Cs<sub>2</sub>MnO<sub>3</sub> in Cmcm, orthorhombic | r2SCAN+U (remark: the magnetic order is undecided) | net magnetic moment μ: 0.5 μ_B/atom
Ti<sub>5</sub>O<sub>9</sub> in P-1, triclinic | r2SCANh | net magnetic moment μ: 0.0 μ_B/atom
FeO<sub>2</sub> in C2/m, monoclinic | r2SCAN+U | net magnetic moment μ: 0.0 μ_B/atom
MgZrRhGa in F-43m, cubic | DFT (r2SCAN) | net magnetic moment μ: 0.0 μ_B/atom
kesterite Ag<sub>2</sub>ZnSnTe<sub>4</sub> | DFT (r2SCAN) | net magnetic moment μ: 0.0 μ_B/atom
FeAlBP<sub>3</sub>O<sub>12</sub> in P-3, trigonal | r2SCAN+U (remark: the magnetic order is undecided) | net magnetic moment μ: 0.0 μ_B/atom
Cu<sub>2</sub>ZnMn<sub>5</sub>Te<sub>8</sub> in P-4m2, tetragonal | DFT (r2SCAN) | net magnetic moment μ: 1.4 μ_B/atom
LuCu in Pm-3m, cubic | DFT (PBEsol) | net magnetic moment μ: 0.0 μ_B/atom
CsTlCu<sub>2</sub>O<sub>2</sub> in P-4m2, tetragonal | r2SCAN+U | net magnetic moment μ: 0.0 μ_B/atom
Bi<sub>2</sub>Mo<sub>3</sub>Te<sub>3</sub> in P2<sub>1</sub>/m, monoclinic | r2SCAN+rVV10 | net magnetic moment μ: 0.0 μ_B/atom
BaCa2Bi3 in Cmmm | rev-vdW-DF2 | net magnetic moment μ: 0.0 μ_B/atom
rhombohedral WS<sub>2</sub> | r2SCAN+D4 | net magnetic moment μ: 0.0 μ_B/atom
AlSi<sub>2</sub>P in R3m, rhombohedral | DFT (PBEsol) | net magnetic moment μ: 0.0 μ_B/atom
NdRhSn in P-62m, hexagonal | DFT (r2SCAN) (remark: 4f moments left out) | net magnetic moment μ: 0.0 μ_B/atom
Nd<sub>8</sub>Th in I4/mmm, tetragonal | r2SCAN+rVV10 (remark: 4f moments left out) | net magnetic moment μ: 0.0 μ_B/atom
LiMo<sub>2</sub>O<sub>3</sub>(OH) in Cm, monoclinic | r2SCAN+U | net magnetic moment μ: 0.0 μ_B/atom
YNi<sub>2</sub>InO<sub>7</sub> in P4<sub>1</sub>22, tetragonal | r2SCAN+U | net magnetic moment μ: 0.0 μ_B/atom
NaBi<sub>3</sub>S<sub>5</sub> in P-1, triclinic | HSEsol | net magnetic moment μ: 0.0 μ_B/atom
CdZnP<sub>4</sub> in Pna2<sub>1</sub>, orthorhombic | HSEsol | net magnetic moment μ: 0.0 μ_B/atom
Mg2FeGaAl2O8 in Imm2 | r2SCAN+U | net magnetic moment μ: 0.0 μ_B/atom
HoRuAsO in P4/nmm, tetragonal | DFT (r2SCAN) (remark: 4f moments left out) | net magnetic moment μ: 0.0 μ_B/atom
Cs<sub>2</sub>MoO<sub>3</sub> in Cmcm, orthorhombic | r2SCAN+U | net magnetic moment μ: 0.0 μ_B/atom
Rb<sub>2</sub>ErGaF<sub>6</sub> in Fm-3m, cubic | r2SCAN+rVV10 (remark: 4f moments left out) | net magnetic moment μ: 0.0 μ_B/atom
cristobalite-type BAsO<sub>4</sub> | DFT (r2SCAN) | net magnetic moment μ: 0.0 μ_B/atom